Computed values

a device simulation on DFT inputs gives Ir1 Rh1 Se3 in R-3, no. 148 (wavelength: 980, thickness: 1500, diameter: 20, bias: 2, gap: HSE06, bands: hse06, electron mobility: 90, hole mobility: 480) (remark: with an input set by hand) an electron drift mobility in the photodiode of 90.0 cm²/Vs and a hole mobility in the photodiode of 480.0 cm²/Vs.
HSE gives La1 N4 Nb2 O2 Y1 in Pmc2_1, no. 26 a magnetization M of 0.00 Bohr magnetons per atom.
r2SCAN, of the electrons alone, at long wavelengths predicts that NaSbSe2 in Fd-3m has a birefringence of 0.000 and a refractive index (RI) of 3.258.
r2SCAN's bands fitted to HSE06's (with spin-orbit coupling) gives Ag1 At1 in F-43m, no. 216 a HSE06+SOC band gap of the bands used (negative for band overlap) of 0.57 eV.
r2SCANh predicts that O5 Sb2 Si1 in Cmc2_1, no. 36 has a mean atomic volume of 13.7 Å3/atom.
r2SCAN+rVV10 gives F3 O3 Sb2 in R32, no. 155 a mean atomic volume of 14.0 Å3/atom.
G₀W₀@r2SCAN predicts that tetragonal GeO2 (start: r²SCAN) has a lowest direct r2SCAN+G0W0 bandgap of 4.49 eV and a smallest vertical gap minus band gap by single-shot GW on r2SCAN orbitals of 0.00 eV. Experiment gives GeO2 (P42/mnm) a band gap of 4.68 eV (rutile).
r²SCAN gives Ag3 Au4 Pd5 in P-4m2, no. 115 an E_f of -0.12 eV per atom.
r²SCAN gives C2 Re2 Sc1 in R-3m, no. 166 a magnetization M of 0.00 Bohr magnetons per atom.
r²SCAN predicts that O9 Pb2 Re2 in P-1, no. 2 has a mean atomic volume of 18.7 Å3/atom.
r²SCAN predicts that Be3V2O8 in C2 has a computed energy gap of 3.25 eV.
r2SCAN+rVV10 gives ordered Sn2Ge0.5Si0.5Se1.5S2.5 in P1, no. 1 a mean atomic volume of 25.6 Å3/atom.
Boltzmann equation in r2SCAN+D4 gives alpha-MoO3 a coherence fraction κ_C/(κ_P + κ_C) at 300 K from r2SCAN BTE calculations of 3.85 %, a r2SCAN BTE lattice thermal conductivity at 300 K, averaged over x, y and z of 7.57 W m-1 K-1, a mean relative phonon linewidth at 300 K (dispersion-corrected r2SCAN) of 2.1 %, a κ_lat along the lowest-conductivity axis (T = 300 K, r2SCAN+rVV10) of 2.11 W m-1 K-1 and a max-to-min anisotropy ratio of the phonon thermal conductivity at 300 K from r²SCAN BTE calculations of 5.36.
Boltzmann equation in r2SCAN+U+rVV10 predicts that Cl6 Na2 Ti1 in P-3m1, no. 164 (temperature: 300) has an average lattice thermal conductivity at 300 K (dispersion-corrected r2SCAN+U) of 0.94 W m-1 K-1, a lattice thermal conductivity along the least conductive direction at 300 K (BTE, r2SCAN+U) of 0.89 W m-1 K-1, a r2SCAN+U Boltzmann-transport phonon thermal conductivity anisotropy factor (highest/lowest direction) at T = 300 K of 1.08, a mean relative phonon linewidth at 300 K (BTE, r2SCAN+U) of 6.90 % and an off-diagonal share of the phonon thermal conductivity at 300 K in an r2SCAN+U BTE calculation of 45.00 %.
r²SCAN gives MgGaAsS in R3m a mean atomic volume of 22.9 Å3/atom.
r²SCAN gives Ba1 Cu1 O1 Se1 in Cmme, no. 67 (remark: the magnetic order is undecided) a magnetization M of 0.11 Bohr magnetons per atom.
r²SCAN predicts that Hf1 O6 Pt2 in P4_2/mnm, no. 136 has an E_f of -1.63 eV per atom.
r²SCAN gives Cd12 In12 Na5 in P-6m2, no. 187 a plasma frequency anisotropy ω_p,mid/ω_p,max along the principal axes of 1, a solar absorptance α_s (flat surface) of 24 %, a T_vis (daylight, 10 nm thick film) of 20 %, a plasmonic quality factor −ε_1/ε_2 at 250 nm of 2.77, a 250 nm reflectivity of 77 % and a reflectance difference between polarizations at 250 nm of 5 points.
r²SCAN gives Cu2 Hg1 Si1 Te4 in Pmn2_1, no. 31 a mean atomic volume of 27.9 Å3/atom.
r²SCAN gives Cs2 In3 in I4/mmm, no. 139 a crystallographic density D_x of 4.98 g/cm3, an energy above the convex hull of competing phases of -16 meV per atom, a cohesive energy of the solid of 2.02 eV per atom and an electronic density of states at the Fermi level N(E_F) of 0.03 per eV per atom.
r2SCAN+rVV10 predicts that Bi1 Ca7 F16 Li1 S4 Y2 in Cmcm, no. 63 has a magnetization M of 0.00 Bohr magnetons per atom.
r²SCAN gives Pd6 Se1 Te5 in P-62m, no. 189 a mean atomic volume of 21.2 Å3/atom.
PBE0 predicts that O6 Rb1 Sc1 Ti2 in R-3, no. 148 has a computed smallest direct gap of 6.00 eV, a computed band gap including spin-orbit coupling of 5.95 eV, a crystallographic density D_x of 3.32 g/cm3 and an energy above the convex hull of competing phases of 30 meV per atom.
r²SCAN gives Co1 Ni4 Ta2 in C2/m, no. 12 a magnetization M of 0.00 Bohr magnetons per atom.
r2SCAN+rVV10 gives the (100) surface plane of Al2 Pb1 Te4 in I422, no. 97 an E_vac − E_VBM of 5.91 eV.
rev-vdW-DF2 gives Bi1 C4 F3 O12 Rb4 S1 Sr3 in Pmm2, no. 25 an E_f of -2.23 eV per atom.
HSE predicts that Ca1 O6 Si1 Te1 in P312, no. 149 has a computed smallest direct gap of 5.74 eV and a computed band gap including spin-orbit coupling of 5.47 eV.
r²SCAN predicts that ordered GeSe0.5S0.5 in Pmc2_1, no. 26 (temperature: 600, carriers: holes, doping: 19) has a hole mobility μ_h at 600 K along the second-highest-mobility axis (AMSET) of 10 cm²/Vs, a POP share of the total hole scattering rate at 600 K (pure crystal) of 84 %, a Fröhlich scattering rate for holes in the pristine material at 600 K of 150.9 per ps, a hole drift mobility μ computed using AMSET at a carrier density of 10¹⁹ cm⁻³ and 600 K of 9 cm²/Vs, an electrical conductivity σ computed with AMSET for 10¹⁹ cm⁻³ hole doping at 600 K of 14 S/cm and an AMSET best-axis power factor S²σ at optimal hole doping at 600 K of 23.2 μW/(cm K²).
r²SCAN gives ordered Ba0.5Ca0.5NbO3 in Pmn2_1, no. 31 an E_f of -3.04 eV per atom.
the Boltzmann equation for a metal (r2SCAN, scaled by Ziman's formula, with PBEsol's spin-orbit correction) gives Ir1 Sn1 in P-62m, no. 189 (spin-orbit: if heavy) a r2SCAN Ziman electron-phonon resistivity at 77 K, SOC-corrected where applicable of 1.35 μΩ-cm.
GGA-PBEsol predicts that Ag1 Cu1 P4 in P2_1/c, no. 14 has a magnetization M of 0.00 Bohr magnetons per atom.
r²SCAN gives the (10-11) surface plane of Co1 Mn9 N12 Zn2 in P-3m1, no. 164 a surface energy γ of 0.94 J m⁻².